Q: What does AM05 give for C15 Mn2Zr?
A: The mean density of states in a window of roughly ±0.2 eV centred on EF is 1.137 states/eV per atom, the degree of spin polarisation around EF is 41.24 % and the largest local magnetic moment (spin contribution) is 0.858 μ_B.

Task: estimate the PBE+D3(BJ) result for rhombohedral SnSi5C6 [No. 146] (-1.6% isotropic strain within the (0001) plane).
Answer: hole effective mass (harmonic mean over directions) 0.652 m₀